Simulation summary

* Sr<sub>2</sub>Rh<sub>3</sub>ZnSb<sub>4</sub> (space group No. 115): r2SCAN colour CIELAB (L*) 72, colour CIELAB (a*) -1, colour CIELAB (b*) 18, colour CIELAB (C*) 18
* Ca<sub>2</sub>Ir<sub>2</sub>ZnIn<sub>3</sub> (space group No. 8): r2SCAN colour CIELAB (L*) 78, colour CIELAB (a*) 0.00, colour CIELAB (b*) 6, colour CIELAB (C*) 6
* Zr4CoBi2 (space group I4/mcm): r2SCAN colour CIELAB (L*) 76, colour CIELAB (a*) -2, colour CIELAB (b*) 5, colour CIELAB (C*) 5
* Mg2IrPt (space group P4/mmm): r2SCAN colour CIELAB (L*) 85, colour CIELAB (a*) -2, colour CIELAB (b*) 8, colour CIELAB (C*) 8
* SrLaZn<sub>10</sub> (space group No. 47): r2SCAN colour CIELAB (L*) 84, colour CIELAB (a*) -3, colour CIELAB (b*) -1, colour CIELAB (C*) 3
* HfTaNb<sub>2</sub> (space group No. 225): r2SCAN colour CIELAB (L*) 73, colour CIELAB (a*) 17, colour CIELAB (b*) 5, colour CIELAB (C*) 18
* Zr2CoGa3 (space group P63/mmc): r2SCAN colour CIELAB (L*) 75, colour CIELAB (a*) -1, colour CIELAB (b*) 0.00, colour CIELAB (C*) 1
* Sr3Pt4In2 (space group C2/m): r2SCAN colour CIELAB (L*) 76, colour CIELAB (a*) -1, colour CIELAB (b*) 8, colour CIELAB (C*) 8
* Pd5InSe (space group P4/mmm): r2SCAN colour CIELAB (L*) 81, colour CIELAB (a*) 3, colour CIELAB (b*) 2, colour CIELAB (C*) 3
* RuPt<sub>6</sub>Zn (space group No. 123): r2SCAN colour CIELAB (L*) 87, colour CIELAB (a*) 0.00, colour CIELAB (b*) 2, colour CIELAB (C*) 2
* Sr<sub>6</sub>As<sub>3</sub>O<sub>2</sub> (space group No. 139): r2SCAN+rVV10 colour CIELAB (L*) 47, colour CIELAB (a*) 0.00, colour CIELAB (b*) -10, colour CIELAB (C*) 10
* FePd6Ag (space group P4/mmm): r2SCAN colour CIELAB (L*) 86, colour CIELAB (a*) -1, colour CIELAB (b*) 3, colour CIELAB (C*) 3
* ZrSiAs (space group No. 129): r2SCAN colour CIELAB (L*) 73, colour CIELAB (a*) -5, colour CIELAB (b*) -5, colour CIELAB (C*) 7
* Sc<sub>3</sub>TiAl<sub>4</sub> (space group No. 123): r2SCAN colour CIELAB (L*) 81, colour CIELAB (a*) -1, colour CIELAB (b*) 4, colour CIELAB (C*) 4
* CoPd<sub>2</sub>Ag (space group No. 123): r2SCAN colour CIELAB (L*) 86, colour CIELAB (a*) 0.00, colour CIELAB (b*) 5, colour CIELAB (C*) 5
* Ag6ZnAl (space group P-6m2): r2SCAN colour CIELAB (L*) 93, colour CIELAB (a*) -1, colour CIELAB (b*) 11, colour CIELAB (C*) 12